DFT results

crystal & space group & system & method & remark & result \\
\hline
RuAgF6 & R-3, no. 148 & V(Ru)[0], supercell of 32 atoms & DFT-r2SCAN & - & net magnetic moment of the simulation cell (spin only) 8.001 μ_B; largest on-site spin moment 2.072 μ_B \\
ScInN2 & P4mm, no. 99 & V(In)[0] (site 1 of 3), supercell of 48 atoms & r²SCAN+rVV10 & doubtful: the moment doesn't fit the electron count, so bands are partly filled on this k-mesh & net magnetic moment of the simulation cell (spin only) 2.065 μ_B; largest on-site spin moment 0.215 μ_B \\
CsYCdBr6 & P312, no. 149 & Br(i)[0], supercell of 27 atoms & DFT (LDA) & - & net magnetic moment of the simulation cell (spin only) 1 μ_B; largest on-site spin moment 0.330 μ_B \\
CaNi4O8 & R-3m, no. 166 & As(Ni) (site 1 of 2), site fraction 1/8 & DFT-r2SCAN & - & net magnetic moment of the simulation cell (spin only) 4.997 μ_B; largest on-site spin moment 1.690 μ_B \\
Rb3NaRu2O8 & P-3m1 & F substituting for O (2-fold site), 1 in 24 & DFT-PBEsol & - & net magnetic moment of the simulation cell (spin only) 11 μ_B; largest on-site spin moment 0.843 μ_B \\
Ag3AsS4 & Pmn21 & Br substituting for S (site 1 of 3), 1 in 16 & r²SCAN+D4 & - & net magnetic moment of the simulation cell (spin only) 1 μ_B; largest on-site spin moment 0.147 μ_B \\
FeZnSnO4 & Imma, no. 74 & H(i)[0], supercell of 28 atoms & HISS & - & net magnetic moment of the simulation cell (spin only) 16.19 μ_B; largest on-site spin moment 3.626 μ_B \\
MgAgAs-type TiPtGe & - & W(Ti), site fraction 1/8 & DFT (LDA) & doubtful: the moment doesn't fit the electron count, so bands are partly filled on this k-mesh & net magnetic moment of the simulation cell (spin only) 1.251 μ_B; largest on-site spin moment 0.496 μ_B \\
scheelite-type ScVO4 & - & W(V), site fraction 1/8 & DFT-PBEsol & - & net magnetic moment of the simulation cell (spin only) 1 μ_B; largest on-site spin moment 0.149 μ_B \\
SbPbF7 & P-1, no. 2 & In(Pb), site fraction 1/4 & mBEEF & - & net magnetic moment of the simulation cell (spin only) 1 μ_B; largest on-site spin moment 0.561 μ_B \\
CsCdN3O6 & R3, no. 146 & N(i)[0], supercell of 33 atoms & DFT-r2SCAN & - & net magnetic moment of the simulation cell (spin only) 1 μ_B; largest on-site spin moment 0.203 μ_B \\
Ca2NH & R-3m, no. 166 & V(Ca)[0], supercell of 28 atoms & DFT-r2SCAN & - & net magnetic moment of the simulation cell (spin only) 2 μ_B; largest on-site spin moment 0.561 μ_B \\
Mg2Si & Fm-3m, no. 225 & Zr(Mg), site fraction 1/32 & rMGGAC & doubtful: the moment doesn't fit the electron count, so bands are partly filled on this k-mesh & net magnetic moment of the simulation cell (spin only) 1.776 μ_B; largest on-site spin moment 0.609 μ_B \\
HfGeO4 & C2/c, no. 15 & Ta(Hf), site fraction 1/4 & PBEsol+SOC & - & net magnetic moment of the simulation cell (spin only) 0.989 μ_B; largest on-site spin moment 0.674 μ_B; largest single-atom μ_orb (magnitude) 0.194 μ_B \\
UB2O6 & - & Si(B) in a sheet, site fraction 1/6 & DFT-PBEsol & - & net magnetic moment of the simulation cell (spin only) 1 μ_B; largest on-site spin moment 0.247 μ_B \\
Li2MnTeO6 & R3, no. 146 & P(O) (site 2 of 2), 8.33% P-doped & DFT-PBEsol & - & net magnetic moment of the simulation cell (spin only) 5.064 μ_B; largest on-site spin moment 2.446 μ_B \\
MnHgC4N4S4 & I-4 & As substituting for S, 1 in 8 & mTASK & - & net magnetic moment of the simulation cell (spin only) 11 μ_B; largest on-site spin moment 4.573 μ_B \\
SeS2 & P1, no. 1 & Ga(Se) (site 1 of 2), site fraction 1/12 & PBEsol+D3(BJ) & - & net magnetic moment of the simulation cell (spin only) 0.998 μ_B; largest on-site spin moment 0.172 μ_B \\
Ba2MnS3 & Pnma & neutral H interstitial, 48-atom cell & DFT-PBEsol & not the ground state & net magnetic moment of the simulation cell (spin only) 39 μ_B; largest on-site spin moment 3.990 μ_B \\
BaMgS2O8 & R-3, no. 148 & Nb(S), site fraction 1/8 & r²SCAN+D3(BJ) & - & net magnetic moment of the simulation cell (spin only) 1 μ_B; largest on-site spin moment 0.229 μ_B \\
LaSe2 & C2/m, no. 12 & Sb(Se) (next to 4 La and 1 Se), site fraction 1/16 & DFT-PBEsol & doubtful & net magnetic moment of the simulation cell (spin only) 0.410 μ_B; largest on-site spin moment 0.088 μ_B \\
Mg2SiO4 & P-3m1, no. 164 & Rh(Mg) (site 1 of 2), site fraction 1/12 & DFT (LDA) & - & net magnetic moment of the simulation cell (spin only) 1 μ_B; largest on-site spin moment 0.774 μ_B \\
Cs2Tl3Br5 & C2/m, no. 12 & Se(Br) (next to 2 Tl), site fraction 1/15 & DFT-PBEsol & - & net magnetic moment of the simulation cell (spin only) 1 μ_B; largest on-site spin moment 0.344 μ_B \\
cubic inverse perovskite Ca3GeO & - & Nb(Ca), site fraction 1/21 & DFT-r2SCAN & - & net magnetic moment of the simulation cell (spin only) 3 μ_B; largest on-site spin moment 1.651 μ_B \\
TaS2 & R-3m, no. 166 & Mn(Ta), site fraction 1/8 & r²SCAN+rVV10 & doubtful & net magnetic moment of the simulation cell (spin only) 4.494 μ_B \\
VPd3 & Pm-3m, no. 221 & Mo(V), 25% Mo-doped & DFT (LDA) & - & net magnetic moment of the simulation cell (spin only) 5.439 μ_B; largest on-site spin moment 1.384 μ_B \\
lutetium aluminum garnet (Lu3Al5O12) & - & Hf(Lu), site fraction 1/12 & DFT-r2SCAN & - & net magnetic moment of the simulation cell (spin only) 1 μ_B; largest on-site spin moment 0.381 μ_B \\
β-CuCNS & P63mc, no. 186 & vanadium on the Cu site, site fraction 1/8 & TASK & - & net magnetic moment of the simulation cell (spin only) 4 μ_B; largest on-site spin moment 2.917 μ_B \\
InF3 & R-3c & Mg substituting for In, under -1.5% of biaxial strain in the (0001) plane, 1 in 8 & DFT-PBEsol & - & net magnetic moment of the simulation cell (spin only) 1 μ_B; largest on-site spin moment 0.138 μ_B \\
AmSb & R-3m, no. 166 & Cd(Sb), site fraction 1/14 & PBEsol+SOC & - & net magnetic moment of the simulation cell (spin only) 0.000 μ_B; largest on-site spin moment 6.031 μ_B; largest single-atom μ_orb (magnitude) 1.098 μ_B \\
PdSe2 & Pa-3, no. 205 & Cr(Pd), site fraction 1/8 & DFT-HSE06 & - & net magnetic moment of the simulation cell (spin only) 2.082 μ_B; largest on-site spin moment 3.304 μ_B \\
MgAg2SnSe4 & I-42m & As substituting for Se, 12.5% As & DFT-PBEsol & doubtful & net magnetic moment of the simulation cell (spin only) 0.247 μ_B; largest on-site spin moment 0.058 μ_B \\